Calculated properties

compound & system & functional & remark & ⁷¹Ga quadrupole coupling C_Q (eQV_zz/h) [MHz] & EFG tensor asymmetry \\
\hline
amorphous InGaZnO4 & Ga atom (bonded to 5 O; 2.51 Å from the defect) at interstitial H (charge -1; as a hydroxyl; nearest metals Ga at 2.5 Å, Ga at 2.5 Å, Zn at 2.6 Å, Zn at 3.0 Å and In at 3.3 Å) & r²SCAN & such values missed their lab check; a learned potential made the glass; it may ionize in a larger cell; metals trap two of the electrons, and in HSE06 such forms are almost never as stable as charge +1; includes a lasting rearrangement of the glass & -11.6 & 0.23 \\